Computed values

r2SCAN+rVV10 run on initially bare Si0.5Ge0.5(100), with buckled dimers (p(2×2)), after adsorbing 6.5 HF per nm², reaction HF(g) → HF(surface, split or whole), 1.23 nm² cell (remark: this method missed its lab check on metals; a rebuilt layer, which a real surface needn't reach; one random arrangement of the alloy) finished: mean reaction energy (from zero up to this coverage) = -2.15 eV, mean reaction energy (from 4.9 per nm² up to this coverage) = -1.41 eV
RPBE//r2SCAN+rVV10 run on initially clean Ag(111) after adsorption of 6.9 I atoms per nm², reaction 1/2 I2(g) → I(surface), 0.86 nm² cell (remark: r2SCAN+rVV10 missed its lab check; a rebuilt layer, which a real surface needn't reach) finished: mean reaction energy (from zero up to this coverage) = -0.65 eV, mean reaction energy (from 4.6 per nm² up to this coverage) = 0.03 eV
r2SCAN+rVV10 run on initially clean Mo(110) after adsorption of 3.6 Cl atoms per nm², reaction HCl(g) → Cl(surface) + 1/2 H2(g), 0.84 nm² cell (remark: this method missed its lab check) finished: mean reaction energy (from zero up to this coverage) = -2.33 eV
rev-vdW-DF2//r2SCAN+rVV10 run on initially clean Ir(111) after adsorption of 5.2 Cl atoms per nm², reaction HCl(g) → Cl(surface) + 1/2 H2(g), 0.76 nm² cell (remark: r2SCAN+rVV10 missed its lab check) finished: mean reaction energy (from zero up to this coverage) = -0.82 eV
rev-vdW-DF2//r2SCAN+rVV10 run on initially clean Al(111) after adsorption of 10.9 O atoms per nm², reaction O(g) → O(surface), 0.83 nm² cell (remark: r2SCAN+rVV10 missed its lab check) finished: mean reaction energy (from zero up to this coverage) = -7.84 eV
r2SCAN+rVV10 run on initially bare monoclinic HfO2(-111), after adsorbing 0.8 HCl per nm², reaction HCl(g) → HCl(surface, split or whole), 1.31 nm² cell (remark: not checked against measurements) finished: mean reaction energy (from zero up to this coverage) = -2.22 eV
r2SCAN+rVV10 run on clean (101) surface of anatase TiO2 with 7.8 O nm⁻² exchanged for Cl at a ratio of 2 Cl per O, reaction O(surface) + Cl2(g) → 2 Cl(surface) + 1/2 O2(g), 1.16 nm² cell (remark: not checked against measurements; a rebuilt layer, which a real surface needn't reach) finished: mean reaction energy (from zero up to this coverage) = 0.04 eV
rev-vdW-DF2//r2SCAN+rVV10 run on GaN(10-10) + 18.3 F/nm² (adsorbed on the bare surface), reaction 1/2 F2(g) → F(surface), 0.99 nm² cell (remark: not checked against measurements; a rebuilt layer, which a real surface needn't reach) finished: mean reaction energy (from zero up to this coverage) = -3.09 eV, mean reaction energy (from 12.2 per nm² up to this coverage) = -3.04 eV
r2SCAN+rVV10 run on Si(100)-(2×1) with mixed OH/H termination (one OH and one H on every dimer, all OH on a common side of the row) in which 2.5 OH/nm² have been swapped for F, reaction OH(surface) + HF(g) → F(surface) + H2O(g), 1.18 nm² cell (remark: this method missed its lab check on metals) finished: mean reaction energy (from zero up to this coverage) = -0.36 eV, mean reaction energy (from 1.7 per nm² up to this coverage) = -0.35 eV
r2SCAN+rVV10 run on GaAs(110) slab with 6.7 HF per nm² adsorbed on its originally bare surface, reaction HF(g) → HF(surface, split or whole), 1.35 nm² cell (remark: this method missed its lab check on metals) finished: mean reaction energy (from zero up to this coverage) = -0.92 eV, mean reaction energy (from 4.4 per nm² up to this coverage) = -0.52 eV
HSE06//r2SCAN+rVV10 run on rearranged form of fluorinated monoclinic ZrO2(-111), with F, after replacing 0.8 O per nm² by 2 F each, reaction O(surface) + 2 HF(g) → 2 F(surface) + H2O(g), 1.33 nm² cell (remark: not checked against measurements; a rebuilt layer, which a real surface needn't reach) finished: mean reaction energy (from zero up to this coverage) = -0.90 eV
HSE06//r2SCAN+rVV10 run on initially bare bixbyite In2O3(111), after adsorbing 10.1 H per nm², reaction 1/2 H2(g) → H(surface), 1.78 nm² cell (remark: not checked against measurements; a rebuilt layer, which a real surface needn't reach; electrons probably enter the slab's conduction band, so it's sensitive to the cell and method) finished: mean reaction energy (from zero up to this coverage) = -0.33 eV, mean reaction energy (from 6.8 per nm² up to this coverage) = -0.46 eV